First-principles data

Task: estimate the HSE06 result for BeHf4Zr2Cl12 (P-1).
Answer: calculated electronic band gap 1.55 eV